crystal & space group & case & method & maximum directional lattice thermal conductivity at room temperature from the Boltzmann transport equation with r2SCAN [W/mK] & r2SCAN-BTE orientationally averaged lattice thermal conductivity at room temperature in the isotopically pure limit [W/mK] & four-phonon scattering rate of heat-carrying phonons normalized to their total rate at room temperature (Boltzmann equation, r2SCAN functional) [%] & κ-weighted median phonon MFP (r2SCAN, BTE, 300 K) [nm] & κ_ph,a (300 K, r2SCAN BTE) [W/mK] & r2SCAN lattice thermal conductivity κ_L in the b direction at room temperature from the phonon Boltzmann equation [W/mK] \\
\hline
KCuTe & P63/mmc, hexagonal & temperature: 300 & r2SCAN+rVV10 & 3.97 & 3.11 & 13.0 & 23.8 & 3.97 & 3.97 \\